| crystal | space group | system | method | remark | result | expt. |
|---|---|---|---|---|---|---|
| MgRuP₂ | R3m, #160 | - | DFT-PBE | - | density of electronic states g(E) within roughly 0.2 eV on either side of the Fermi level 0.822 states/eV per atom; mean Fermi speed 3.496 10⁵ m/s | - |
| K₂CdZnAs₂ | P6̄m2, #187 | - | WC | - | formation energy -0.4 eV per atom | - |
| CoNi₃Al₄ | P4/mmm, #123 | -0.75% (001) biaxial strain | DFT-PBEsol | - | density of electronic states g(E) within roughly 0.2 eV on either side of the Fermi level 0.611 states/eV per atom; strain-induced change in total energy 0.688 meV/atom; mean in-plane normal stress in the tension-positive convention -1.132 GPa | - |
| fluorite-type nickel disilicide | - | -1% (001) biaxial strain | PET-MAD-S 1.6 (machine-learned potential) | - | strain-induced change in total energy 2.326 meV/atom; mean in-plane normal stress in the tension-positive convention -2.869 GPa | - |
| Mg₂CdHgTe₄ | Cm, #8 | -1% (010) biaxial strain | GLLB-SC | - | m_h* (harmonic average over directions) 0.413 m_e | - |
| InAlSb2 | P-4m2 | -0.5% uniaxial strain along [100] | DFT-PBEsol | - | effective mass of electrons 0.04 m_e | - |
| FeNi2O3 | P-3m1 | -0.8% biaxial strain in the (10-10) plane | r²SCAN+rVV10 | not the ground state | net spin moment 1.3 μ_B/atom | - |
| CaOsO₂Se | P4/mmm, #123 | - | DFT-PBE | - | a 3.897 Å; unit-cell parameter c 5.553 Å; volumetric mass density 6.722 g/cm3; avg. NN distance r_NN 2.271 Å; smallest first-neighbour distance of calcium 2.755 Å; longest Ca bond length in the first coordination shell 2.755 Å | - |
| BaPbTi2O6 | P4/mmm | - | DFT-PBEsol | doubtful | effective mass of electrons 0.61 m_e | - |
| FeCo2Ni | P4/mmm | +1.2% biaxial strain in the (001) plane | EAM (force field) | - | cell volume per atom 11 A^3/atom | - |
| Gd₂SeP | R3̄m, #166 | +1.5% (0001) biaxial strain | DFT-PBEsol | - | mean Fermi speed 3.936 10⁵ m/s; largest local magnetic moment (spin contribution) 6.761 Bohr magnetons; strain-induced change in total energy 4.253 meV/atom; mean in-plane normal stress in the tension-positive convention 2.011 GPa | - |
| bismuth nickelate (BiNiO₃) | R3c, #161 | -0.5% (0001) biaxial strain | DFT-PBEsol | - | a 5.398 Å; unit-cell parameter c 13.14 Å; volumetric mass density 9.487 g/cm3; avg. NN distance r_NN 2.014 Å; smallest first-neighbour distance of bismuth 2.360 Å; longest Bi bond length in the first coordination shell 2.393 Å | - |
| molybdenum (Mo) | - | - | revPBE | - | bulk elastic modulus 259 GPa | bulk modulus = 272.5 GPa (bcc) |
| aluminum nitride (AlN) | Fm3̄m, #225 | - | PBE+D3 | - | calculated band gap 4.5 eV | AlN (hexagonal, P63mc): band gap = 6.0 eV |
| HfO2 | P42/nmc | +1% uniaxial strain along [001] | DFT-PBE | - | calculated band gap 4.7 eV | unstrained HfO2 (phase not stated): band gap = 5.68 eV |
| WGa4 | Immm | - | PET-OMat-S (machine-learned potential) | - | bulk elastic modulus 108 GPa | - |